Computed values

According to HSE06 on r2SCAN+rVV10 geometries, 2H-MoS2 (P63/mmc) with Ta on 4.17% of the Mo sites (7.7×10²⁰ cm⁻³) (bulk layered crystal, periodic array of neutral dopants, at the undoped r2SCAN+rVV10 lattice, no spin-orbit coupling) (remark: this method missed its lab check) has a rigid-band m*_opt of the dopant-free host at matched hole concentration of 0.802 mₑ and an unscreened plasmon energy of the undoped host at matched hole density in the rigid-band approximation (RBA) of 1.15 eV.
According to LAK on r2SCAN geometries, heavily antimony-doped 3C-SiC (F-43m) with 0.926% carbon-site substitution (4.5×10²⁰ cm⁻³) (non-SOC calculation, ordered array of neutral impurities, host at its undoped r2SCAN lattice constants) (remark: the same calculation in HSE06 missed its lab check) has an electron optical mass (pristine host, rigid-band model, same carrier concentration) of 0.337 mₑ and an unscreened plasma energy of the undoped host in the rigid-band approximation at the same electron concentration of 1.35 eV.
At the LAK on r2SCAN geometries level, SiGe (F-43m) with 6.25% of the Si atoms replaced by Tl (1.5×10²¹ cm⁻³) (non-SOC calculation, ordered alloy host at its undoped r2SCAN lattice constants, periodic neutral impurity array) (remark: the same calculation in HSE06 missed its lab check) shows a rigid-band m*_opt of the dopant-free host at matched hole concentration of 0.363 mₑ and an unscreened plasmon energy of the undoped host at matched hole density in the rigid-band approximation (RBA) of 2.36 eV.
At the TASK on r2SCAN geometries level, bulk Si (Fd-3m) containing In_Si defects at a site fraction of 1.85% (9.2×10²⁰ cm⁻³) (non-SOC calculation, ordered array of neutral impurities, host at its undoped r2SCAN lattice constants) (remark: the same calculation in HSE06 missed its lab check) shows a rigid-band m*_opt of the dopant-free host at matched hole concentration of 0.338 mₑ and an unscreened plasmon energy of the undoped host at matched hole density in the rigid-band approximation (RBA) of 1.93 eV.
According to LAK on r2SCAN+rVV10 geometries, 2H-WSe2 (P63/mmc) with V on 3.12% of the W sites (5.0×10²⁰ cm⁻³) (bulk layered crystal, periodic array of neutral dopants, at the undoped r2SCAN+rVV10 lattice, no spin-orbit coupling) (remark: the same calculation in HSE06 missed its lab check; the sampled k-points may miss some valleys) has a conductivity effective mass of the undoped host with an equal hole concentration in jellium of 0.838 mₑ and an unscreened free-carrier plasma energy of the dopant-free host under p-type jellium doping to the same carrier concentration of 0.910 eV.
At the r2SCAN on r2SCAN+rVV10 geometries level, 2H-MoSe₂ (space group P63/mmc) doped with 2.0×10²¹ cm⁻³ arsenic occupying 6.25% of the selenium sites (bulk layered material, ordered neutral dopants, lattice constants fixed at pristine r2SCAN+rVV10 values, SOC neglected) (remark: the same calculation in HSE06 missed its lab check) shows a rigid-band m*_opt of the dopant-free host at matched hole concentration of 1.05 mₑ and an unscreened plasmon energy of the undoped host at matched hole density in the rigid-band approximation (RBA) of 1.63 eV.
At the r2SCAN level, heavily tellurium-doped Si₃Ge (P-4m2) with 12.5% germanium-site substitution (1.5×10²¹ cm⁻³) (non-SOC calculation, ordered alloy host at its undoped r2SCAN lattice constants, periodic neutral impurity array) (remark: the same calculation in HSE06 missed its lab check) shows an electron optical mass (pristine host, rigid-band model, same carrier concentration) of 0.453 mₑ and an unscreened plasma energy of the undoped host in the rigid-band approximation at the same electron concentration of 3.03 eV.
At the LAK on r2SCAN geometries level, bulk Si (Fd-3m) containing B_Si defects at a site fraction of 1.56% (7.7×10²⁰ cm⁻³) (non-SOC calculation, ordered array of neutral impurities, host at its undoped r2SCAN lattice constants) (remark: the same calculation in HSE06 missed its lab check) shows a rigid-band m*_opt of the dopant-free host at matched hole concentration of 0.380 mₑ and an unscreened plasmon energy of the undoped host at matched hole density in the rigid-band approximation (RBA) of 1.68 eV.
At the TASK on r2SCAN geometries level, 3C-SiC (F-43m) with N on 0.926% of the C sites (4.5×10²⁰ cm⁻³) (periodic array of neutral dopants, at the undoped r2SCAN lattice, no spin-orbit coupling) (remark: the same calculation in HSE06 missed its lab check) shows an electron optical mass (pristine host, rigid-band model, same carrier concentration) of 0.308 mₑ and an unscreened plasma energy of the undoped host in the rigid-band approximation at the same electron concentration of 1.42 eV.
According to LAK on r2SCAN geometries, bulk Si (Fd-3m) containing Te_Si defects at a site fraction of 1.56% (7.7×10²⁰ cm⁻³) (non-SOC calculation, ordered array of neutral impurities, host at its undoped r2SCAN lattice constants) (remark: the same calculation in HSE06 missed its lab check) has an electron optical mass (pristine host, rigid-band model, same carrier concentration) of 0.388 mₑ and an unscreened plasma energy of the undoped host in the rigid-band approximation at the same electron concentration of 2.35 eV.
According to TASK on r2SCAN geometries, SiGe:In (F-43m, N_In = 2.2×10²⁰ cm⁻³, 0.926% of Ge sites) (non-SOC calculation, ordered alloy host at its undoped r2SCAN lattice constants, periodic neutral impurity array) (remark: the same calculation in HSE06 missed its lab check) has a rigid-band m*_opt of the dopant-free host at matched hole concentration of 0.264 mₑ and an unscreened plasmon energy of the undoped host at matched hole density in the rigid-band approximation (RBA) of 1.07 eV.
At the LAK on r2SCAN geometries level, Si₃Ge in the P-4m2 structure with phosphorus substituting for 4.17% of the silicon (1.5×10²¹ dopant atoms per cm³) (ordered alloy, periodic array of neutral dopants, site beside 4 Si, at the undoped r2SCAN lattice, site symmetry -42m, no spin-orbit coupling) (remark: the same calculation in HSE06 missed its lab check; another form is close in energy, and other methods may prefer it; the sampled k-points may miss some valleys) shows an optical effective mass m*_opt of the dopant-free host with as many extra electrons and a uniform neutralizing background of 0.473 mₑ and a bare free-carrier plasmon energy of the impurity-free host with the same number of added electrons in jellium of 2.10 eV.
According to LAK on r2SCAN geometries, SiGe:Al (F-43m, N_Al = 2.2×10²⁰ cm⁻³, 0.926% of Si sites) (non-SOC calculation, ordered alloy host at its undoped r2SCAN lattice constants, periodic neutral impurity array) (remark: the same calculation in HSE06 missed its lab check) has a rigid-band m*_opt of the dopant-free host at matched hole concentration of 0.304 mₑ and an unscreened plasmon energy of the undoped host at matched hole density in the rigid-band approximation (RBA) of 0.991 eV.
According to TASK on r2SCAN geometries, 4H-SiC (P63mc) with P on 1.56% of the C sites (7.6×10²⁰ cm⁻³) (periodic array of neutral dopants, site beside 4 Si (hexagonal), at the undoped r2SCAN lattice, site symmetry 3m, no spin-orbit coupling) (remark: the same calculation in HSE06 missed its lab check; another form is close in energy, and other methods may prefer it) has an electron optical mass (pristine host, rigid-band model, same carrier concentration) of 0.407 mₑ and an unscreened plasma energy of the undoped host in the rigid-band approximation at the same electron concentration of 1.60 eV.
At the HSE06 on r2SCAN+rVV10 geometries level, 2H-WS₂ (space group P63/mmc) doped with 2.3×10²¹ cm⁻³ niobium occupying 12.5% of the tungsten sites (bulk layered material, ordered neutral dopants, lattice constants fixed at pristine r2SCAN+rVV10 values, SOC neglected) (remark: this method missed its lab check) shows a rigid-band m*_opt of the dopant-free host at matched hole concentration of 0.779 mₑ and an unscreened plasmon energy of the undoped host at matched hole density in the rigid-band approximation (RBA) of 2.02 eV.
According to HSE06 on r2SCAN geometries, SiGe (F-43m) with B on 6.25% of the Si sites (1.5×10²¹ cm⁻³) (ordered alloy, periodic array of neutral dopants, at the undoped r2SCAN lattice, no spin-orbit coupling) (remark: this method missed its lab check) has a rigid-band m*_opt of the dopant-free host at matched hole concentration of 0.349 mₑ and an unscreened plasmon energy of the undoped host at matched hole density in the rigid-band approximation (RBA) of 2.41 eV.